crystal, symmetry, case, method, remark, result
isolated neutral C–Lu atom pair, -, "lowest-energy electronic solution found, vs. two non-interacting atoms", scalar-relativistic MP2, not checked against measurements, energy relative to the separated atoms at R = 0.6 Å 358.9 eV; energy relative to the separated atoms at R = 0.7 Å 205.7 eV; energy relative to the separated atoms at R = 0.8 Å 117.7 eV; energy relative to the separated atoms at R = 0.9 Å 67.10 eV; energy relative to the separated atoms at R = 1 Å 38.22 eV; energy relative to the separated atoms at R = 1.1 Å 21.66 eV
the third transition state in the aqueous cleavage of the Si-O bond of SiF3-OSO2OH (a cluster model of SiO2 in sulfuric acid) by water (helped by H3PO4), -, "3 further explicit waters, etchant at 1 mol/L, associative path; at this point: H transfer", B3LYP-D4/C-PCM, -, Si–O distance to the leaving group 1.832 Å; unsigned wavenumber of the imaginary mode 358 cm-1
Co, P63/mmc, "cleavage through a sheet of Li on Co sites in the (0001) plane, 4.78 Li per nm² or 1 per 4 primitive cells of the plane, neutral cell, cut between atomic planes 1.98 Å apart", GGA-PBEsol, not checked against measurements, change in rigid work of separation per Li atom relative to the pure crystal -0.52 eV; σ_max of the rigid traction–separation curve 32.6 GPa; relative change in peak traction with respect to the pure crystal -10.3 %
gas-phase abstraction Ir(acac)(cod) + H → Ir(cyclo[CH2CH2CHCHCH2CHCHCH])(acac) + H2, -, "acac: acetylacetonate, cod: 1,5-cyclooctadiene", ωB97M-V//ωB97X-D3(BJ), this method missed its lab check on activation energies, enthalpy of the doublet transition state relative to the separated reactants at 298 K 17.0 kJ mol⁻¹
CsCl-type LiAg, -, at the r2SCAN equilibrium geometry, PBEsol + Boltzmann transport with a constant mean free path, the same calculation in r2SCAN missed its lab check, low-field ordinary Hall constant at 295 K (positive if hole-like) -1.24 ×10⁻¹⁰ m³/C
amorphous indium zinc oxide (1:2 In:Zn) with one O replaced by N, -, "4-fold O site, pre-defect distances 1.95/2.03 Å to Zn and 2.12/2.51 Å to In", r²SCAN, "a learned potential made the glass; not checked against measurements, and a related check on crystals missed; a single hole may be bound too weakly; one site in one model; includes a lasting rearrangement of the glass", effective two-electron correlation energy (U_eff) 0.20 eV
SiHI3* → SiHI2* + I* on the Si-terminated NiSi2(111) surface, -, -, rev-vdW-DF2, this method missed its lab check; the saddle is mainly another motion than the bond's breaking, "Ea from the adsorbed reactant 0.27 eV; Ea,app (from the gas-phase reactant) -0.42 eV"
zinc-blende GaN doped with 18.8% Be on the cation sublattice and compensated by 6.25% vacancies on the N sublattice, -, "σ = 0, single SQS configuration, Ga39Be9N45", r2SCAN+rVV10, -, cell volume divided by the number of cation sites 21.72 Å³
zinc blende AlN with Gd on 16.7% of the cation sites, -, "stress-free, one quasi-random Al40Gd8N48 cell", HSE06 on r2SCAN+rVV10 geometries, not checked against measurements, total energy difference with respect to the wurtzite phase 79.1 meV per formula unit
indium gallium zinc oxide InGaZnO4, "P2/m, monoclinic", "gallium-on-zinc antisite adjacent to an indium vacancy defect, Ga and Zn ordered in rows, charge -1, spin 1/2, on the In site with 6 O at a mean 2.19 Å, about Cs symmetry, nucleus: Ga with 5 O at 1.85 to 2.17 Å, 4.63 Å from the atom with the most spin, mean of 2 alike", HSE, -, nuclear quadrupole coupling constant (NQCC) of gallium-69 -15.4 MHz; quadrupole asymmetry parameter 0.85; local spin population from Voronoi analysis 0.000 electrons
the reaction CH3C(O)NCH2* + O* → CH3C(O)NCH* + OH* on Ni(111), -, -, RPBE//rev-vdW-DF2, -, Ea relative to separately adsorbed reactants 1.45 eV
Ti(N(CH3)2)2Cl2 adsorbed on Si-terminated C54-TiSi2(111), -, -, detailed balance with unit sticking on rev-vdW-DF2, this method missed its lab check on binding energies, log₁₀ of the desorption rate coefficient in s⁻¹ at 200 °C 3.9; log₁₀ of the desorption rate coefficient in s⁻¹ at 300 °C 6.9; log₁₀ of the desorption rate coefficient in s⁻¹ at 400 °C 8.9
bare TiN(100) surface, -, "reaction [C5H7O2]* + TiCl4 → Cl* + [C5H7O2]TiCl3* at a full inhibitor layer of acetylacetone (enol) (bound by Hacac → C5H7O2* + ½ H2; 3.4 per nm²), less one molecule per cell,, 1.78 nm² periodic slab, gas held at 10 Pa", transition-state theory on rev-vdW-DF2//r2SCAN+rVV10, "not checked against measurements; from a constrained structure, not a true saddle; the adsorbed precursor is ionized, so this holds only at about one per cell; with estimated vibrations", log10 of the rate constant from the adsorbed state in s⁻¹ at 250 °C 8.1
4H-SiC, -, "substitutional titanium on the silicon site adjacent to nitrogen in an interstitial position, 4H polytype, charge -1, Cs symmetry, atom: the defect's N, with 1 C, 1 Si and 1 Ti as neighbours", r²SCAN, -, "on-site force constant along the stiffest axis (all other atoms fixed) 74.9 eV/Å²; intermediate principal value of the onsite force-constant tensor Φii (all other atoms clamped) 29.1 eV/Å²; on-site IFC (softest axis, other atoms fixed) 4.67 eV/Å²"
amorphous In-Ga-Zn-O (In:Ga:Zn = 1:1:2), -, "O atom (bonded to 1 In, 1 Ga and 2 Zn at 1.82 to 2.24 Å), defect-free quenched configuration #4", LAK on r2SCAN geometries, such values missed their lab check; a learned potential made the glass, ¹⁷O quadrupolar coupling constant C_Q 3.13 MHz
H-covered In0.5Ga0.5P(001)-2×2, -, "reaction Al(CH3)3(g) + H* → Al(CH3)2* + CH4(g) (exchange with a surface group; the molecule's C atom bonds to the surface group's H atom, and the rest of the molecule stays on the surface) at a surface P atom, one H atom per surface dimer, 1.28 nm² supercell", transition-state theory on rev-vdW-DF2//r2SCAN+rVV10, not checked against measurements; one random arrangement of the alloy, "base-10 logarithm of the per-site rate (s⁻¹, per free site) of barrier crossing from the gas at 1 Torr and 400 °C 1.8; base-10 logarithm of the per-site rate (s⁻¹, per free site) of barrier crossing from the gas at 1 Torr and 550 °C 1.7; base-10 logarithm of the per-site rate (s⁻¹, per free site) of barrier crossing from the gas at 1 Torr and 700 °C 1.6; log10 of the surface reaction rate constant in s⁻¹, starting from the adsorbed state, at 400 °C 7.5; log10 of the surface reaction rate constant in s⁻¹, starting from the adsorbed state, at 550 °C 8.6; log10 of the surface reaction rate constant in s⁻¹, starting from the adsorbed state, at 700 °C 9.3"
iridium silicide IrSi, "Pnma, orthorhombic", diffusion of interstitial nitrogen, PBEsol on rescaled r2SCAN geometries, not checked against measurements; reaching this path from the most stable site may cost more, diffusion barrier along [010] without ZPE correction 1.12 eV; ZPE-corrected migration barrier in the [010] direction (ZPE from r2SCAN) 1.08 eV
loss of H⁻ from gaseous RuH(PF3)4⁻ to give Ru(PF3)4, -, -, ωB97M-V//ωB97X-D3(BJ), not checked against measurements, reaction energy for dissociation at 0 K 5.46 eV
clean (111) facet of Cu, -, "tricarbonyl(trimethylenemethane)ruthenium adsorbed on a full inhibitor layer of benzotriazole (bound by benzotriazole → C6H4N3* + ½ H2; 4.7 per nm²), less one molecule per cell,, surface cell area 1.48 nm²", rev-vdW-DF2//r2SCAN+rVV10, not checked against measurements, molecular adsorption energy (negative if bound) -0.47 eV
the reaction Si2H6* → 2 SiH3* on Mo(110) precovered with 3.6 Br per nm², -, 1.12 nm² cell, r2SCAN+rVV10//rev-vdW-DF2, "the same calculation in rev-vdW-DF2 missed its lab check on clean surfaces' barriers; only an estimate, as no saddle converged; further bonds break past the saddle; the top lies below the separated reactants or products", "Ea,app (from the gas-phase reactant) -2.29 eV"
w-AlN:B with B at 16.7% of cation sites, -, "(0001) film, +3% epitaxial strain, one Al40B8N48 SQS supercell", GGA-PBEsol, the same calculation in HSE06 missed its lab check, calculated band gap (counting any defect levels) 3.22 eV
platinum telluride PtTe, "R-3m, rhombohedral", at the r2SCAN equilibrium geometry, PBEsol + Boltzmann transport with a constant relaxation time, "the same calculation in r2SCAN missed its lab check on Hall coefficients for a constant mean free path; without dispersion, so weakly bound layers or chains may lie too far apart", "ordinary RH at 295 K (H ∥ a, low-field limit, negative if electron-like) 1.66 ×10⁻¹⁰ m³/C; low-field ordinary RH (295 K, H ∥ c) 2.04 ×10⁻¹⁰ m³/C; 295 K ordinary Hall coeff. (low field, avg. over directions, − for electrons, + for holes) 1.79 ×10⁻¹⁰ m³/C"
interstitial H near the interface of SiO2 on the polar faces of 4H-SiC, -, "1.6 Å into the amorphous SiO2 from interface 1, the Si face, (0001), of 4H-SiC against SiO2, bonded to 1 O at charge +1, bonded to 1 Si at charge -1", r²SCAN, "one site in one model; one charge is only metastable; the H stays a proton, with its electrons on the stack's own atoms; the same calculation in HSE06 missed its lab check", "trap energy ET − EV for the +1/0 transition, with EV of 4H-SiC 2.81 eV"
the reaction CH2CHCH2* → CH2CHCH* + H* on Si-terminated CoSi2(111), -, -, r2SCAN+rVV10//rev-vdW-DF2, not checked against measurements, reaction energy with each species adsorbed separately -0.12 eV
HCN adsorbed on Ir(111), -, -, optB88-vdW//rev-vdW-DF2, the same calculation in rev-vdW-DF2 missed its lab check, "adsorption energy (negative values indicate binding) -1.27 eV; formation energy (gas-phase references: CH4, NH3, H2) 1.82 eV"
isolated neutral Cu–Ge atom pair, -, "lowest-energy electronic solution found, vs. two non-interacting atoms", scalar-relativistic ωB97M-V, not checked against measurements, energy relative to the separated atoms at R = 0.6 Å 806.3 eV; energy relative to the separated atoms at R = 0.7 Å 467.0 eV; energy relative to the separated atoms at R = 0.8 Å 278.0 eV; energy relative to the separated atoms at R = 0.9 Å 166.9 eV; energy relative to the separated atoms at R = 1 Å 98.08 eV; energy relative to the separated atoms at R = 1.1 Å 58.62 eV
"dehydrated amorphous SiO2 with strained, exposed Si sites and 1.4 free OH/nm²", -, "surface O atom (bonded to Si, and to Zr of the adsorbate; 0.6 Å below the adsorbate-free surface's top heavy atom) beside reacted ZrCp(NMe2)3 (split into C9H17N2Zr (on O) and C2H6N (on Si)), surface coverage 0.69 nm⁻²", PBEsol ΔSCF on r2SCAN+rVV10 geometries, "its lab check passed, but had no case like this; one small patch, and a learned potential made the glass; the surface is metastable, as it has a lower form; other products may be lower", "EB(O 1s) (adsorbate-free surface E_vac = 0, calibrated to one experimental line) 536.17 eV; ΔBE(O 1s) vs. the substrate peak -2.00 eV"
the aqueous equilibrium [Ge(OH)5]⁻ + C2H4O2 ⇌ [Ge(C2H3O2)(OH)4]⁻ + H2O, -, "ligand, in any protonation state: acetate", ωB97M-V/SMD//B3LYP-D4 with 12 explicit outer waters plus a DLPNO-CCSD(T) correction found without them, "not checked against measurements, and ωB97M-V/SMD's mean absolute error on binding constants is 1.8 log units", log_10 K (25 °C) 4.8
gas-phase dissociative electron attachment e⁻ + MoCl3(NCMe) → MoCl3⁻ + MeCN, -, NCMe: acetonitrile, PBE0-D3(BJ)//ωB97X-D3(BJ), not checked against measurements, thermodynamic threshold (T = 0 K) -1.58 eV
rock salt AlN with Zn on 4.17% of the cation sites and Ti on 4.17% of the cation sites, -, "stress-free, one quasi-random Al44Zn2Ti2N48 cell", GGA-PBEsol, the same calculation in r2SCAN+rVV10 missed its lab check, total energy difference with respect to the wurtzite phase 210.6 meV per formula unit
R3m InGaZnO4 with Ta substituted for 6.25% of the Ga atoms (7.7×10²⁰ cm⁻³), -, "layered Ga/Zn ordering, periodically repeated neutral impurities, r2SCAN lattice of the pure host crystal, spin-orbit coupling not included", r²SCAN, not checked against measurements, Fermi level relative to the conduction band minimum in the rigid-band model of the undoped host with the same number of electrons 1.415 eV; rigid-band DOS at EF of the host at the same n-type carrier concentration 2.2e+21 per eV per cm³
Zn2SiO4 glass, -, "reaction Zn-O + H2O → Zn-OH + H-O of one molecule with one Zn-O bond, at one 1.9 Å bond picked as typical, with the attacked Zn bonded to 4 O, and the leaving O to 1 Si and 2 Zn at angles of 113° and 119° to the bond, with the molecule beside it, before it reacts", r2SCAN+rVV10, a learned potential made the glass; other bonds change too, distance between the attacked Zn and the leaving O 1.95 Å; Zn(attacked)–O(molecule) distance 3.33 Å; distance between the O of the molecule and the transferred H 1.00 Å; O(leaving)–H(transferred) distance 1.55 Å